Calculated properties

[LDA] hexagonal Mg2Ni, -2% uniaxial deformation along [0001]: density of states within about 0.4 eV of the Fermi level = 0.440 states/eV per atom, energy relative to the unstrained cell = 2.676 meV/atom, uniaxial stress, positive in tension = -2.634 GPa
[PET-OMAD-S (machine-learned potential)] NaLaHfSnO6 [I-4], uniaxial [110] strain of +1.6%, laterally clamped: energy relative to the unstrained cell = 2.364 meV/atom, uniaxial stress, positive in tension = 3.405 GPa
[PBE+D3(BJ)] W3MoS8 [Imm2], +1.5% shear strain between [100] and [010]: hole mass (harmonic mean over directions) = 0.658 m_e, energy relative to the unstrained cell = 0.266 meV/atom, shear stress = 0.326 GPa
[LDA] ZrPCl [P3m1], +2.4% biaxial strain in the (0001) plane: calculated band gap = 1.64 eV
[GGA-PBE] PdAu [R-3m], +2.4% uniaxial strain along [1-100], other dimensions held: calculated band gap = 0.00 eV
[HSE06@PBE] NaCl-type thallium bromide, uniaxial [001] strain of +2.4%, laterally clamped: calculated band gap = 2.60 eV; vs lab value: unstrained TlBr (CsCl type, Pm-3m): band gap = 2.68 eV (indirect)
[WC] Cu2InSn [P4/mmm], using the Ag2InSn cell parameters (remark: doubtful): density of states within about 0.2 eV of the Fermi level = 0.388 states/eV per atom
[PBE+D3(BJ)] Ga2TeSe [P-3m1], -1.5% uniaxial deformation along [1-100]: energy relative to the unstrained cell = 1.535 meV/atom, uniaxial stress, positive in tension = -1.130 GPa
[rev-vdW-DF2] GaAlO3 [R3c], under 5 GPa: hole mass (harmonic mean over directions) = 1.516 m_e
[GGA-PBE] delta-Al3Ni2 [P-3m1]: resistivity times mean free path, ρλ (along c) = 18.02 10⁻¹⁶ Ω m²
[LDA] CaSnCuO3 [P4mm]: density of states within about 0.4 eV of the Fermi level = 0.274 states/eV per atom
[GGA-PBEsol] Ru3Ni [Pmmm], under 7.5 GPa: volume = 12.4 Å³ per atom
[r²SCAN] chromium(II) oxide [P4_2/mmc], -0.8% isotropic strain within the (001) plane: electron effective mass = 0.92 electron masses
[GGA-PBEsol] antimony tetroxide [P4_2/mnm]: formation energy = -1.30 eV per atom; vs lab value: Sb2O4 (phase not stated): formation enthalpy = -895 kJ/mol (298 K)
[optB86b-vdW] NbWIr6 [P-6m2], uniaxial [0001] strain of +2%, laterally clamped: density of states within about 0.2 eV of the Fermi level = 0.479 states/eV per atom
[r2SCAN+rVV10] cadmium cobaltite [Pmmn] (remark: doubtful): electron effective mass = 0.70 electron masses
[LDA] costibite cobalt antimony sulfide [Pmn2_1]: calculated band gap = 0.00 eV; vs lab value: CoSbS (phase not stated): band gap = 0.69 eV (from high-temperature resistivity, resistivity Arrhenius fit)
[RPBE+D3] GaAlSb2 [R3m]: calculated smallest direct gap = 0.310 eV
[GGA-PBEsol] lutetium tantalate [I-4m2]: formation energy = -3.25 eV per atom
[SevenNet-l3i5 (machine-learned potential)] IrNiCu2 [P4mm] (remark: without LO-TO splitting): highest zone-center phonon = 208 cm⁻¹
[GGA-PBE] GaSc6AlN8 [Pmm2] (remark: doubtful): electron effective mass = 0.31 electron masses
[r²SCAN] WPt2Si3 [Pmc2_1]: density of states within about 0.4 eV of the Fermi level = 0.193 states/eV per atom
[LDA] Sc2PBr [Ima2], on the lattice of In2PBr: density of states within about 0.4 eV of the Fermi level = 0.970 states/eV per atom
[rev-vdW-DF2] TaMoS4 [P-6m2]: elastic constant C33 = 65.75 GPa, elastic constant C44 = 12.40 GPa